Calculated properties

LAK on r2SCAN geometries predicts that an O atom (bonded to 2 Ga and 1 Zn; 3.37 Å from the defect) at an O vacancy (charge 0; the missing O was bonded to 1 In, 1 Ga and 1 Zn; nearest metals Ga at 1.5 Å, Zn at 1.7 Å, In at 2.1 Å, Ga at 2.8 Å and Ga at 3.3 Å) in amorphous InGaZnO4 of low density (5.53 g/cm³) (remark: such values missed their lab check; a learned potential made the glass) has a ¹⁷O NMR quadrupolar coupling parameter C_Q of -4.37 MHz.